| Crystal | Case | Theory | Quadrupole coupling eQVzz/h of ⁶⁹Ga [MHz] | Net spin on the atom (in its Voronoi cell) [electrons] |
|---|---|---|---|---|
| wurtzite GaN | gallium–nitrogen divacancy (VGa–VN), charge +2, spin 1, about Cs symmetry, nucleus: Ga with 4 N at 1.92 to 1.95 Å, 1.92 Å from the atom with the most spin, mean of 2 alike | DD-PBE0 on HSE06 geometries | -11.0 | -0.004 |